Simulation summary

Within DFT-r2SCAN, AlInO3 (P63/mmc, No. 194) ((0001) in-plane biaxial strain of +0.75%) is found to have a hole mass (harmonic mean over directions) of 1.446 m_e, an energy relative to the unstrained cell of 1.182 meV/atom and a mean in-plane stress, positive in tension of 2.516 GPa.